[DFT-r2SCAN] sapphire (Al₂O₃), zirconium incorporated on the aluminum sublattice complexed with zirconium incorporated on the aluminum sublattice (Zr_Al–Zr_Al), in its lowest form at each charge (remark: the supercell may bias an open shell's anisotropy; not checked against measurements): lowest principal value of the elastic dipole tensor for q = -1, E_F = E_VBM (positive = expansive) = 31.4 eV, middle eigenvalue of the elastic dipole tensor, charge state -1, E_F at the valence band maximum (positive for lattice expansion) = 42.8 eV, maximum eigenvalue of the elastic dipole tensor P_ij for q = -1 and E_F = E_VBM (positive = expansive) = 54.3 eV
[DFT (LDA)] SnSSe/HfSe₂ heterobilayer (top/bottom) in AbC/AcB stacking, upper layer S-Sn-Se bottom to top, sites lettered from the bottom, anions in capitals, strained to a common lattice (remark: not checked against measurements; rough, as the gap is nearly or fully closed): perpendicular distance between facing atomic planes of neighbouring layers = 2.824 Å, potential step ΔV (upper minus lower vacuum) = 279.1 mV, wavenumber of the rigid-layer shear mode = 17.1 cm^-1, interlayer breathing frequency ω_LB in the rigid-layer model = 31.8 cm^-1